First-principles data

La2SiO4Se (space group Pbcm) by DFT (r2SCAN) -> specific heat at constant volume at 298 K 0.341 J g⁻¹ K⁻¹
Ga4GeSb2Te (space group I-42m) by r2SCAN+rVV10 -> specific heat at constant volume at 298 K 0.262 J g⁻¹ K⁻¹
ZnInPS (space group R3m) by DFT (r2SCAN) -> specific heat at constant volume at 298 K 0.372 J g⁻¹ K⁻¹
NaSrP (space group P-62m) by r2SCAN+rVV10 -> specific heat at constant volume at 298 K 0.499 J g⁻¹ K⁻¹
Na2HPO3·5H2O (space group Pmn21) by r2SCAN+rVV10 -> specific heat at constant volume at 298 K 1.30 J g⁻¹ K⁻¹
ZnGaON (space group Pca21) by DFT (r2SCAN) -> specific heat at constant volume at 298 K 0.454 J g⁻¹ K⁻¹
inverse spinel NiAl2O4 (space group P4122) by r2SCAN+U -> specific heat at constant volume at 298 K 0.665 J g⁻¹ K⁻¹
Y2ZnS4 (space group Pnma) by DFT (r2SCAN) -> specific heat at constant volume at 298 K 0.432 J g⁻¹ K⁻¹
TbNbO4 (space group C2/c) by DFT (r2SCAN) -> specific heat at constant volume at 298 K 0.360 J g⁻¹ K⁻¹
PbTiO3 (space group P21/m) by DFT (r2SCAN) -> specific heat at constant volume at 298 K 0.326 J g⁻¹ K⁻¹
SrCr2F6 (space group C2/m) by r2SCAN+U -> specific heat at constant volume at 298 K 0.641 J g⁻¹ K⁻¹
conichalcite CaCu(AsO4)(OH) by DFT (r2SCAN) -> specific heat at constant volume at 298 K 0.597 J g⁻¹ K⁻¹
NaHg2O2I (space group P6222) by DFT (r2SCAN) -> specific heat at constant volume at 298 K 0.228 J g⁻¹ K⁻¹
half-Heusler TaCoSn by DFT (r2SCAN) -> specific heat at constant volume at 298 K 0.194 J g⁻¹ K⁻¹
Eu(CH3ON)2(HCO2)3 (space group C2) by DFT (r2SCAN) -> specific heat at constant volume at 298 K 0.806 J g⁻¹ K⁻¹
Ni2CrTi3(PO4)6 (space group R3) by r2SCAN+U -> specific heat at constant volume at 298 K 0.658 J g⁻¹ K⁻¹
Cu2CdGeSe2S2 (space group Fmm2) by DFT (r2SCAN) -> specific heat at constant volume at 298 K 0.348 J g⁻¹ K⁻¹
SrZnMnF6 (space group P312) by r2SCAN+U -> specific heat at constant volume at 298 K 0.617 J g⁻¹ K⁻¹
ordered Sr0.25Ca0.75Te (space group Cmmm) by r2SCAN+rVV10 -> specific heat at constant volume at 298 K 0.269 J g⁻¹ K⁻¹
Ba3InSe4Br (space group I4/mcm) by r2SCAN+rVV10 -> specific heat at constant volume at 298 K 0.237 J g⁻¹ K⁻¹
ilmenite NiTiO3 by r2SCAN+U -> specific heat at constant volume at 298 K 0.605 J g⁻¹ K⁻¹
NdZnAsO (space group P4/nmm) by DFT (r2SCAN) -> specific heat at constant volume at 298 K 0.299 J g⁻¹ K⁻¹
chalcopyrite ZnSnN2 (space group I-42d) by DFT (r2SCAN) -> specific heat at constant volume at 298 K 0.356 J g⁻¹ K⁻¹
ordered Mg0.5Cd0.5Te (space group Pmn21) by r2SCAN+rVV10 -> specific heat at constant volume at 298 K 0.244 J g⁻¹ K⁻¹